## AgP15 (space group P-1), (2-21) surface
r2SCAN+rVV10 results
γ_surf: 0.24 J m-2

## AlPd5 (space group Pnma)
DFT-r2SCAN results
shear modulus: 55 GPa
elastic modulus: 149 GPa